Computed values

compound  space group  system  functional  remark  result
Co5NiPt4  Cmmm  -  PBEsol  -  net magnetization 1.1 μB per atom
SSc6Se5  C2/m  -  HSE06  doubtful: it includes the strain energy of another functional's geometry  E_form -1.8 eV atom⁻¹
Cr3Ir  Pm-3n  Mg_{Ir}, with 12.5% magnesium  r²SCAN+SOC  -  DOS within ~0.4 eV of EF 1.184 states/eV per atom
Au4Cu4Sn  I4/m  (001)-oriented surface, 8.7 Å thick film  r2SCAN  -  calculated band gap 0.0 eV
Ag2Al3  R-3m  (10-11) surface, 7.6 Å film  PET-OMat-S (machine-learned potential)  -  E_surf 0.9 J m-2
Al2Mo2Ti  P4/mbm  -  SevenNet-0 (machine-learned potential)  doubtful: it relaxed to a cell whose proportions differ from the given one's by over 8%  elastic stiffness c11 -128.8 GPa; elastic stiffness c12 406.3 GPa; elastic stiffness c13 141.1 GPa; elastic stiffness c33 205.2 GPa; elastic stiffness c44 75.36 GPa
Ca2AuGa  Fm-3m  (110) surface, 10.2 Å film  PBEsol  doubtful  DOS within ~0.2 eV of EF 0.696 states/eV per atom
AsClSe  C2/m  neutral As_{Se}, 36-atom supercell, referenced to the pure elements  optB88-vdW  doubtful: it includes the strain energy of another functional's geometry  formation energy E_f 1.1 eV
TiZn4Zr5  P4/mmm  (110)-oriented surface, 4.6 Å thick film  HSE06  doubtful: it includes the strain energy of another functional's geometry  E_surf 1.8 J m-2
SrGaTaO5  C2/c  -  DD-RSH-CAM  -  median optical transition energy 12.19 eV
Cu2Li2S4Ti  I-42m  (001)-oriented surface, 5.6 Å thick film  PBEsol  -  VBM depth below vacuum 3.7 eV
HfLa2MgO6  P21/c  -  HSEsol  -  calculated max. energy gap near EF 6.126 eV; calculated gap between the highest occupied and lowest unoccupied levels 6.126 eV
YScPt4Al2  P-6m2  neutral Pt vacancy (next to 3 Al, 4 Pt, 3 Sc and 1 Y), 32-atom cell  SG4  -  DOS within ~0.4 eV of EF 0.519 states/eV per atom
Al8MoW2  C2/m  Cd_{Al} (next to 7 Al and 5 W), 1/24 substitution  optPBE-vdW  doubtful: it includes the strain energy of another functional's geometry  substitutional energy 1.9 eV
Bi2Ga2Sb2Te9  -  Ge_{Sb} in a sheet, 1/4 substitution  r2SCAN  -  a 4.239 Å; cell parameter along the b axis 11.37 Å; thickness d from the bottommost to the topmost atom 8.021 Å; average distance from the dopant site to its 6 nearest neighbors 3.107 Å; per-atom area change ΔA/A0 -1.042 %
Ca2Au2AsSb  P3m1  -  PBEsol  without LO-TO splitting  highest Γ-point phonon frequency 214 cm-1
BaSrTl2I6  R3  Te substituting for I (site 1 of 2), 8.33% Te  r2SCAN  -  net magnetic moment of the simulation cell (spin only) 1 μB; maximum atom-resolved spin moment 0.464 μB
Ti3TlC  Pm-3m  -  HSEsol  -  calculated band gap 0.0 eV
BiSc6Se3  P21/m  (100)-oriented surface, 10.0 Å thick film  r²SCAN+rVV10  -  DOS within ~0.2 eV of EF 0.734 states/eV per atom
PdYZn4  F-43m  Fe_{Pd}, 1/4 substitution  r2SCAN  -  a 7.272 Å; average distance from the dopant site to its 16 nearest neighbors 3.012 Å; ΔV/V (per-atom volumes) -0.824 %
GeO10Sb3Sn  C2  -  LDA  doubtful: the average over energy may be far from the value at the Fermi level itself, and can even change the other way  DOS within ~0.4 eV of EF 0.176 states/eV per atom
ITeV  P21/m  two-dimensional structure, 2-layer-thick film  rSCAN  -  maximum atom-resolved spin moment 2.121 μB
Cu6Ta7  R-3m  -  r2SCAN  -  DOS within ~0.4 eV of EF 0.724 states/eV per atom
AuHfTa  P4/nmm  (100)-oriented surface, 6.9 Å thick film  r2SCAN  -  average nearest-neighbour interatomic distance 2.756 Å; z_max − z_min of the slab's atomic positions 5.187 Å; minimum interatomic distance 2.744 Å
Ag3Ca3PdSr  Pmm2  -  SOGGA  doubtful: it includes the strain energy of another functional's geometry  E_form -0.3 eV atom⁻¹
BaFeSi3  I4mm  neutral Va_{Si} (5-fold site), simulation box of 25 atoms  PBEsol+DMFT  -  largest paramagnetic-state d-shell local moment at long times 1.862 μB; largest instantaneous d-electron local moment 2.193 μB
Zr3RuRh2  P-3m1  -  HSE06  -  DOS within ~0.4 eV of EF 0.700 states/eV per atom
tetragonal yttrium pyrogermanate  -  -  LDA  doubtful: it includes the strain energy of another functional's geometry  E_form -3.0 eV atom⁻¹
AsBa3  R-3m  (11-20)-oriented surface, 4.6 Å thick film  r2SCAN  -  E_surf 0.4 J m-2
HfS6TaZr  P312  neutral Ta_{i}, simulation box of 27 atoms  r²SCAN+rVV10  -  DOS within ~0.4 eV of EF 0.333 states/eV per atom
Ca3Ga3PtSn2  P-62m  (10-10)-oriented surface, 6.2 Å thick film  r2SCAN  -  E_surf 0.8 J m-2
FrLiMgTe2  I-4m2  neutral Va_{Mg}, simulation box of 25 atoms  DD-r²SCANH  -  calculated max. energy gap near EF 2.611 eV; calculated gap between the highest occupied and lowest unoccupied levels 0.000 eV; net magnetic moment of the simulation cell (spin only) 2 μB; maximum atom-resolved spin moment 0.289 μB